With ωB97M-V//ωB97X-D3(BJ), we obtain for dissociative electron ionisation of an isolated CoO molecule (products: Co, O⁺, 2 e⁻) (remark: not checked against measurements; the double hybrid and the other functionals disagree) a thermodynamic threshold (T = 0 K) of 17.85 eV.

Calculations on gaseous BCl(NMe2)2 (name: chlorobis(dimethylamino)borane) with r2SCAN-D4//ωB97X-D3(BJ) (remark: not checked against measurements) yield an IP_ad of 7.67 eV.

With DFT (PBEsol), we obtain for Sb4 cluster adsorbed on the bare (100) surface of distorted cubic TaN (non-reacted adsorption configuration) (remark: the same calculation in r2SCAN+rVV10 missed its lab check; a soft, vacancy-free slab, unlike the real crystal) an energy of the heaped or upright form less the flat-lying form of 0.96 eV.

Calculations on the point defect Sc_{i} in Si (N↑ − N↓ equivalent to 1 μB at q = +2 and 2 μB at q = +1) with HSE06 hybrid DFT (remark: the spin is unsure) yield a total mass-weighted distortion ΔQ (+2/+1) of 0.86 amu^½ Å and a maximum atomic displacement between charge states +2 and +1 of 0.06 Å.

With r2SCAN+rVV10, we obtain for a neutral P atom on Ge's site in chlorine-covered germanium (001) 2×1 surface (lateral cell area of 1.28 nm²) (remark: this method missed its lab check) a segregation energy from the ninth to the sixth atomic layer, negative if favourable of -0.04 eV and a segregation energy from the ninth atomic layer to the top atomic layer, with that site's Cl gone to the gas as ½ Cl2 (negative if favourable) of 0.66 eV.

With one-shot HSE06 on r2SCAN+rVV10 orbitals and geometries, we obtain for an unsupported 6-cation-layer HfO2 (101) slab cleaved from the tetragonal P42/nmc phase (indexed on a 3.6 × 3.6 × 5.2 Å cell, bare, doped with 1 Si for Hf per 45 Å² cell, dopants in the outermost cation layer) (remark: not checked against measurements; the doped film is only metastable; the k-mesh can miss a band edge) an IP (surface near the dopants) of 8.04 eV, an IP (far surface) of 7.91 eV, a surface electron affinity on the side of the slab closer to the dopants of 2.66 eV, an electron affinity of the far surface of 2.53 eV and a calculated energy band gap (counting any surface states) of 5.4 eV.

Calculations on the gas-phase ligand exchange Mo(N(CH3)2)4 + Al(CH3)2Cl → Mo(N(CH3)2)3Cl + Al(N(CH3)2)(CH3)2 with collision-limit rate theory on PW6B95-D3(BJ)//ωB97X-D3(BJ) (remark: not checked against measurements; no saddle was found, and the real rate may be far lower) yield a log10 of an upper limit on the rate constant (cm³ molecule⁻¹ s⁻¹) at 100 °C in the high-pressure limit of -10.1, a log10 of an upper limit on the rate constant (cm³ molecule⁻¹ s⁻¹) at 200 °C in the high-pressure limit of -9.9, a log10 of an upper limit on the rate constant (cm³ molecule⁻¹ s⁻¹) at 300 °C in the high-pressure limit of -9.8 and a log10 of an upper limit on the rate constant (cm³ molecule⁻¹ s⁻¹) at 400 °C in the high-pressure limit of -9.7.

Calculations on the point defect V_{Ti} in tetragonal SrTiO3 (charge -3, spin 1/2, about C1 symmetry, nucleus: Sr with 12 O at 2.44 to 2.97 Å, 2.44 Å from the atom with the most spin, mean of 2 alike) with HSE06 hybrid DFT (remark: this charge is never the stable one; some of the distortion may be the host's own; the isotropic part lacks core polarization) yield an isotropic HFC of ⁸⁷Sr of 3.33 MHz and an axial hyperfine constant b(⁸⁷Sr) (with A∥ = a + 2b) of -0.27 MHz.

Calculations on the step along [001] on the (110) surface of W (space group Im-3m, no. 229) (no reconstruction, monolayer-high, from the (750) vicinal surface with 13.4 Å wide terraces) with LDA on rescaled PBEsol geometries (remark: the same calculation in r2SCAN+rVV10 missed its lab check) yield a step formation energy E_step per unit cell along the step of 936 meV and a formation energy per unit length of step edge of 297.8 meV/Å.

Calculations on SeI2 → SeI + I (gas phase) with B2GP-PLYP-D3(BJ)//ωB97X-D3(BJ) (remark: not checked against measurements) yield a bond dissociation energy (BDE) at 0 K of 1.51 eV.

With harmonic transition-state theory on optB88-vdW//rev-vdW-DF2, we obtain for the H-transfer step from adsorbed CH3C(CH2)O to the Ru(10-15) surface, CH3C(CH2)O* → CH2C(CH2)O* + H* (remark: the same calculation in rev-vdW-DF2 missed its lab check on barriers) a log10 of the forward rate coefficient in s⁻¹ at 200 °C of 7.7, a log10 of the forward rate coefficient in s⁻¹ at 300 °C of 8.5, a log10 of the forward rate coefficient in s⁻¹ at 400 °C of 9.0 and a lg(k_rev/s⁻¹) at 300 °C, site-normalised, unit coverages of 6.2.

Calculations on one Ir atom on free-standing monolayer 1H-WS2 with two S vacancies, one in each face and as close as they can be (at the transition state for passing through) with r2SCAN+rVV10 yield a distance from the sheet's mid-plane of 0.03 Å, an electrons lost by Ir according to Bader charge analysis of -0.83 e, a site-projected moment of Ir (Hirshfeld scheme) of 0.07 Bohr magnetons, a N↑ − N↓ of 1 Bohr magnetons, a nearest-neighbor Ir–W distance of 2.28 Å and an E_def(sheet) of 5.27 eV.

Calculations on an O atom (neighbours Ga at 1.90 Å (which has 4 O), In at 2.14 Å (5 O), In at 2.19 Å (6 O); 3.43 Å from the defect) at an O vacancy (charge +1; the missing O was bonded to 1 In, 1 Ga and 2 Zn; nearest metals Ga at 1.9 Å, Zn at 2.2 Å, Zn at 2.2 Å, In at 2.4 Å and In at 3.5 Å) in amorphous oxide with a metal composition of In:Ga:Zn = 3:2:1 with HSE06 on r2SCAN geometries (remark: not checked against measurements; a learned potential made the glass; it may ionize in a larger cell; this form is never the stable one in HSE06) yield a ¹⁷O isotropic hfcc of -73.0 MHz, a smallest-magnitude ¹⁷O A-tensor principal component of -58.0 MHz, a ¹⁷O hyperfine principal value (intermediate in magnitude) of -59.0 MHz and a largest-magnitude ¹⁷O A-tensor principal component of -102 MHz.

Calculations on interstitial H near the interface of SiO2 on Si(110) (5.2 Å into the amorphous SiO2 from interface 2, bonded to 1 O at charge +1, bonded to 1 Si at charge -1) with HSE06 hybrid DFT (remark: one site in one model; one charge is only metastable; a lower state of another sort isn't counted; its depth differs with its charge; this method missed its lab check) yield a thermodynamic charge-state transition energy (+1/0) from the top of the silicon valence band of 1.96 eV, an E_C − E_t (+1/0, Si) of -0.83 eV, an E_t − E_v (+1/0), a-SiO2 of 5.55 eV and a CTL (+1/0) depth below the a-SiO2 CBM of 1.92 eV.

With ωB97M-V//ωB97X-D3(BJ), we obtain for gaseous SnH2(NMe3) (name: dihydrido(trimethylamine)tin) a Sn 5p character of the vertically ionized orbital of 57 %, a Sn 5s character of the vertically ionized orbital of 22 %, a H 1s character of the vertically ionized orbital of 17 % and a √⟨r²⟩ of the orbital emptied upon vertical ionization of 1.9 Å.

With r2SCAN meta-GGA, we obtain for an O atom (bonded to 1 In and 3 Zn; to 2 In and 3 Zn without the defect; 3.09 Å from the defect) at an O vacancy (charge 0; the missing O was bonded to 3 In; nearest metals In at 1.8 Å, In at 1.9 Å, In at 2.3 Å, Zn at 3.1 Å and Zn at 3.2 Å) in In-Zn-O in the amorphous phase (In:Zn at. ratio 1:5) (remark: such values missed their lab check; a learned potential made the glass) a NQCC C_Q for ¹⁷O of 3.93 MHz and an electric-field-gradient (EFG) asymmetry η of 0.86.